With rev-vdW-DF2, we obtain for ordered SnW0.5Mo0.5Se4 [Imm2] ([001] axis strained uniaxially by -1.2%) a DOS near EF (about ±0.4 eV) of 0.332 states/eV per atom, a strain energy Es of 1.123 meV per atom and a uniaxial normal stress (compression negative) of -1.226 GPa.

Calculations on CaCo2HfO6 [R32] with BLYP yield an effective mass of electrons of 2.88 m_0.

Calculations on Sb2O3 [P-3m1] with PBE+D3(BJ)-ATM yield a lowest ω_opt(Γ) (< 0 if imaginary) of -150.2 1/cm.

Calculations on Bi2SnPb [R3m] with PBE+D3(BJ) yield a D_calc of 7.202 g cm⁻³, a mean nearest-neighbor separation of 2.958 Å, a lattice constant a of 4.569 Å, a lattice constant c of 28.46 Å and a mean radius of the first coordination shell around the bismuth site of 2.991 Å.

Calculations on ordered NaCl0.8Br0.2 [R-3m] (+2.4% biaxial strain in (0001), no Poisson relaxation) with DFT-LDA yield a harmonic mean of the directional hole effective masses of 1.197 m_0, a strain energy Es of 5.161 meV per atom and an average in-plane normal stress (+ tensile, − compressive) of 1.518 GPa.

With WC, we obtain for Heusler FeCo2Ge [Fm-3m] a ⟨vF⟩ of 2.583 10⁵ m/s and a largest local spin magnetic moment μ_spin of 2.774 μ_B.

When C (Fd-3m) is measured, the Knoop hardness is 7000 kgf/mm² (diamond, natural), the longitudinal speed of sound is 18.5 km/s (diamond, natural diamond), the transverse speed of sound is 12300 m/s (diamond) and the Debye temperature is 1860 K (diamond). With MACE-MPA-0 (machine-learned potential), we obtain for C [Fd-3m] an estimated Vickers hardness (empirical correlation) of 60.60 GPa, a longitudinal sound velocity vl (polycrystalline) of 16.02 km s⁻¹, a vt (polycrystal) of 10.73 km s⁻¹ and a Debye temperature (elastic) of 1951 K.

With HSE06 hybrid DFT, we obtain for CdBe4S5 [I-4m2] a calculated band gap of 3.8 eV.